Simulation summary

With rev-vdW-DF2, we obtain for MoVS4 in P-6m2 (-2% uniaxial strain along [1-100]) a calculated bandgap of 0.00 eV.
Calculations on ordered Mg0.5Zn0.5O in P3m1 with DFT (PBE) (remark: doubtful: it includes the strain energy of another functional's geometry) yield a ΔE relative to C2/m of -41.44 meV/atom.
Calculations on Ge3SiO8 in Cmmm (+3% biaxial strain in the (001) plane) with DFT (PBEsol) yield an a of 6.347 angstrom, a b-axis lattice constant of 6.371 angstrom, a unit-cell edge length c of 5.586 angstrom, a ρ_calc of 5.498 g cm⁻³, a mean nearest-neighbor separation of 1.834 angstrom and a min. Ge–1NN distance of 1.867 angstrom.
With HSE06@PBE, we obtain for aragonite (calcium carbonate) a calculated bandgap of 6.27 eV.